First-principles data

RPBE//rev-vdW-DF2 predicts that the reaction Mo(PhEt)2* → Mo(PhEt)* + PhEt* on Mo(110) precovered with 4.6 H per nm² (1.75 nm² cell, PhEt: ethylbenzene) (remark: the path may rise further; any barrier to entering the layer is left out; only an estimate, as no saddle converged) has a transition-state energy relative to the gas-phase reactant of 1.52 eV.
RPBE//rev-vdW-DF2 predicts that the reaction Ru(C6H6)(tmm)* → Ru(C6H6)* + tmm* on Ru(0001) (tmm: trimethylenemethane) (remark: the path may rise further; only an estimate, as no saddle converged) has a transition-state energy relative to the gas-phase reactant of 2.66 eV.